We ran r2SCAN on La3Rh2(CN)2N in I4/mmm and found that its dip position in the reflection spectrum is 730 nm and its reflectance R(λ_dip) is 26 %. When YAgPd6O8 in Pm-3 is calculated with r2SCAN, the dip position in the reflection spectrum is 500 nm and the reflectance R(λ_dip) is 31 %. When CaAu9Bi2 in P63/mmc is calculated with r2SCAN, the dip position in the reflection spectrum is 420 nm and the reflectance R(λ_dip) is 51 %. When Sc3InB4 in Pmmm is calculated with r2SCAN, the dip position in the reflection spectrum is 420 nm and the reflectance R(λ_dip) is 40 %. We ran r2SCAN on Mg3In4Ga in C2/m and found that its dip position in the reflection spectrum is 750 nm and its reflectance R(λ_dip) is 78 %. When MgTiNiPt in F-43m is calculated with r2SCAN, the dip position in the reflection spectrum is 510 nm and the reflectance R(λ_dip) is 43 %. We ran r2SCAN on CaSc4Ni5 in P4/mmm and found that its dip position in the reflection spectrum is 490 nm and its reflectance R(λ_dip) is 35 %. When Ca2PtAg in Fm-3m is calculated with r2SCAN, the dip position in the reflection spectrum is 470 nm and the reflectance R(λ_dip) is 41 %.